crystal	symmetry	case	functional	CBM depth below vacuum [eV]
tetragonal PdGd2BaO5	No. 127	(1 0 1) face, 6.5 Å thick film	DFT (PBEsol)	3.2
CaCuSb	P63/mmc	(11-20) surface, 8.8 Å film	HLE17	3.7
rhombohedral ZrBaO3	No. 167	(10-10) face, 6.8 Å thick film	DFT (PBEsol)	1.7
monoclinic AgYCaS3	No. 11	(0 0 1) face, 8.8 Å thick film	r2SCAN+SOC	3.6